Computed values

Crystal, System, Method, Remark, Shortest Ir_ads–Ir_surf distance [angstrom], Smallest bond length between C of the adsorbate and Ir of the surface [angstrom], Maximum C-C bond length within the adsorbate [angstrom], Longest Ir-C bond length in the adsorbate [angstrom]
Ir(MeCp)(cod) adsorbed on Ir(211) precovered with 5.5 H per nm², "1.82 nm² cell, cod: 1,5-cyclooctadiene", rev-vdW-DF2, "an adsorbate's ring lies on the surface, and has nearly left its metal", 2.69, 2.13, 1.55, 2.26